DFT-r2SCAN predicts that Al on Si's site with added H near the interface of nitrided SiO2 on the polar faces of 4H-SiC (3.1 Å into the 4H-SiC from interface 1, the Si face, (0001), of 4H-SiC against nitrided SiO2) (remark: one site in one model; this method missed its lab check) has a r(C-H) at charge 0 of 1.110 angstrom, a carbon–hydrogen harmonic stretching wavenumber, charge state 0 of 2899 cm-1, a C-H stretching-mode wavenumber including anharmonicity, charge state 0 of 2776 cm-1, a harmonic C-D stretch wavenumber at charge state 0 of 2129 cm-1 and an anharmonic C-deuterium stretching vibrational frequency in the 0 charge state of 2062 cm-1. ωB97X-D3(BJ) predicts that gaseous C4H2 (name: butadiyne) has a bond length between C and H of 1.066 angstrom, a shortest C–C bond length of 1.200 angstrom and a maximum carbon-carbon bond distance of 1.383 angstrom. ωB97X-D3(BJ) predicts that gaseous c-C2H4O (name: ethylene oxide) has a bond length between C and H of 1.087 angstrom, an interatomic distance d(C-C) of 1.462 angstrom and a bond length between C and O of 1.422 angstrom. ωB97X-D3(BJ) predicts that gaseous tBuSH⁺ (doublet, cation of: tert-butanethiol) has a bond length between C and H of 1.100 angstrom, a shortest C–C bond length of 1.532 angstrom, a maximum carbon-carbon bond distance of 1.542 angstrom, a bond length between C and S of 1.808 angstrom and a bond length between S and H of 1.355 angstrom.